First-principles data

Crystal & System & Functional & Remark & Result \\
\hline
wurtzite-phase ZnO (10$\bar{1}$0), bare prior to replacing O with 2 Cl (0.7 per square nanometre) & recoil ejection of ZnCl from the surface, kick along the outward normal to the group ZnCl as a whole with ligands that it shared with its neighbours, which has 2 Zn-O, 1 Zn-Cl and 1 Cl-Zn bonds to the surface and whose Zn lies 1.71 Å below the highest atom, 1.34 nm² cell at 0 K, one trajectory after a recoil of 7.225 eV, the departing fragment being the kicked atoms with any ligands that hung on them, less any that have broken away & r2SCAN molecular dynamics & may be off, as the trajectory didn't conserve energy well & KE_⊥ of the departing fragment at 202.6 fs 0.40 eV; KE_⊥ of the departing fragment at 271.6 fs 0.55 eV \\
a-HfO$_2$ with 6.7 OH per nm², modified by swapping OH for Cl at 1.7 per nm² & recoil ejection of HfCl from the surface, kick along the outward normal to the group HfCl as a whole with ligands that it shared with its neighbours, which has 6 Hf-O and 1 Cl-Hf bonds to the surface and whose Hf lies 3.57 Å below the highest atom, 1.19 nm² cell at 0 K, one trajectory after a recoil of 13.71 eV, the departing fragment being the kicked atoms with any ligands that hung on them, less any that have broken away & r2SCAN molecular dynamics & may be off, as the trajectory didn't conserve energy well; a learned potential made the glass & KE_⊥ of the departing fragment at 190.18 fs 1.44 eV; KE_⊥ of the departing fragment at 238.18 fs 0.98 eV; KE_⊥ of the departing fragment at 293.65 fs 0.70 eV; KE_⊥ of the departing fragment at 350.63 fs 0.82 eV; KE_⊥ of the departing fragment at 409.58 fs 0.75 eV \\
fluorinated anatase TiO2(001), with 4.7 terminal F per nm² & recoil ejection of TiF from the surface, kick along the outward normal to the group TiF as a whole, which has 4 Ti-O bonds to the surface and whose Ti lies 1.45 Å below the highest atom, 1.28 nm² cell at 0 K, one trajectory after a recoil of 15.42 eV, the departing fragment being the kicked atoms with any ligands that hung on them, less any that have broken away & r2SCAN molecular dynamics & - & KE_⊥ of the departing fragment at 8.05 fs 13.94 eV; KE_⊥ of the departing fragment at 16.15 fs 11.33 eV; KE_⊥ of the departing fragment at 26 fs 7.99 eV; KE_⊥ of the departing fragment at 37.24 fs 4.85 eV; KE_⊥ of the departing fragment at 53.52 fs 2.69 eV; KE_⊥ of the departing fragment at 74.21 fs 1.70 eV \\